Simulation summary

trigonal Zr₄CP₂N [P3̄m1] was studied in DFT-r2SCAN, where its reflectance (λ = 450 nm) equals 46 %, its reflectance (λ = 550 nm) equals 45 %, its reflectance (λ = 633 nm) equals 49 % and its reflectance (λ = 650 nm) equals 51 %.